DFT results

When InAs(100) contacted by V₃Pd is calculated with DFT (r2SCAN), the interface energy is 0.65 J/m². We ran DFT (r2SCAN) on H-terminated diamond(111) contacted by MgIn and found that its interface energy is -0.41 J/m². When Si(100) contacted by ErS is calculated with DFT (r2SCAN), the interface energy is 0.70 J/m². We ran DFT (r2SCAN) on Si(100) contacted by CaSi, with S segregated at the interface and found that its interface energy is 0.25 J/m². When AlN(0001) contacted by CaMg₂ is calculated with DFT (r2SCAN), the interface energy is 1.22 J/m². When Cd₂SeTe(001) contacted by CaSi₂ is calculated with DFT (r2SCAN), the interface energy is -1.17 J/m². We ran DFT (r2SCAN) on ZnO(101̄0) contacted by BaSi and found that its interface energy is -1.80 J/m². We ran DFT (r2SCAN) on BP(001) contacted by Gd and found that its interface energy is -0.92 J/m². When LuSi on Si(110), with segregated Pt is calculated with DFT (r2SCAN), the interface energy is 0.27 J/m². When BeTe(001) contacted by PdZn is calculated with DFT (r2SCAN), the interface energy is 1.04 J/m². When PtSb on Ge(001) is calculated with DFT (r2SCAN), the interface energy is 0.46 J/m². When Si(111) contacted by Mg₂Er is calculated with DFT (r2SCAN), the interface energy is -0.25 J/m². When AlN(0001̄) contacted by ZrMo₂ is calculated with DFT (r2SCAN), the interface energy is 1.65 J/m². We ran DFT (r2SCAN) on Ti2AlC on AlN(10-10) and found that its interface energy is 0.71 J/m². When 4H-SiC(0001̄) contacted by Yb₃Ge₅ is calculated with DFT (r2SCAN), the interface energy is 1.97 J/m². When Si(110) contacted by Y₃Si₅, with Se segregated at the interface is calculated with DFT (r2SCAN), the interface energy is 0.68 J/m².